Simulation summary

1. ferroelectric o-phase (Pca21) ZrO2 (001) layer between two grounded Mo (110) contacts, 8 cation planes thick, bcc Mo strained to fit the film, abrupt single-domain model, polarization counted from cubic fluorite, with 1/2 O removed and 1/2 N added for each outermost cation at its top interface, polarized away from the top interface: RPBE on r²SCAN+rVV10 geometries (remark: not checked against measurements; includes any change in the interface's reconstruction) energy change from the stoichiometric interface (relative to O2 and N2 at 0 K, uncorrected) 2.08 eV per O replaced